Computed values

crystal, theory, remark, log10(k_∞/cm³ molecule⁻¹ s⁻¹) at 100 °C, log10(k_∞/cm³ molecule⁻¹ s⁻¹) at 200 °C, log10(k_∞/cm³ molecule⁻¹ s⁻¹) at 300 °C, log10(k_∞/cm³ molecule⁻¹ s⁻¹) at 400 °C
the gas-phase ligand exchange SiCl(CH3)3 + BH3 → SiHCl(CH3)2 + BH2CH3, transition-state theory with Eckart tunneling on PW6B95-D3(BJ)//ωB97X-D3(BJ), not checked against measurements, -19.8, -18.5, -17.7, -17.1